Calculated properties

Crystal  Symmetry  System  Functional  Result
α-cristobalite SiO2(101) surface with 4.9 single silanol groups per nm²  -  Br atom (bonded to B; accepting an H bond from O; one of 3 alike) of intact adsorbed BBr3, surface coverage 0.61 nm⁻²  r²SCAN on r²SCAN+rVV10 geometries  net Bader charge of the bromine atom in the ground state -0.58 e; net Bader charge of the core-ionized bromine atom, core-hole charge included 0.11 e; gain in QTAIM electron population of the adsorbate due to the core hole (exaggerates the charge transfer) 0.10; range of initial-state Br 3d5/2 core-level shifts among like atoms (max − min) 0.35 eV
hexagonal zinc monoxide (ZnO)  P6_3mc  Br replacing O at the I_1 fault, (0001) plane,, q = +1  r2SCAN meta-GGA  Bader charge of Br at the site nearest the fault plane -0.56 e; shortest interatomic distance from Br at the site adjacent to the fault plane (closest site) 2.458 Å; Bader charge of Br far from the fault -0.56 e; shortest interatomic distance to Br at a site far from the fault 2.458 Å